{"formula": "CrRh", "sg": "P4/mmm", "case": "(110) surface, 5.5 Å film", "xc": "v2-sregTM", "magnetic moment per atom [μB/atom]": 1.65}